1. CaF2 (Fm-3m), La on Ca's site, charge +1, atom: Ca with 8 F at 2.31 to 2.40 Å, 3.9 Å from the defect: PBEsol ΔSCF on r2SCAN geometries (remark: such values missed their lab check, which had only other elements) core-level Ca 2p binding-energy shift (relative to the perfect crystal) 0.52 eV